First-principles data

Crystal & Symmetry & Case & Method & Volume [Å³/atom] \\
\hline
MnFeNi$_4$Ga$_2$ & P4/mmm, tetragonal & - & MACE-MPA-0 (machine-learned potential) & 12.1 \\
Ti$_2$Al$_2$C$_3$ & C2/m, monoclinic & - & r2SCAN meta-GGA & 11.3 \\
IrNi$_3$Ge$_2$Si$_2$ & Pm, monoclinic & -1.2% uniaxial strain along [001] & PET-OMat-S (machine-learned potential) & 13.5 \\
Nb$_2$Rh$_2$GaBi & I-42d, tetragonal & - & HSE06 hybrid DFT & 18.9 \\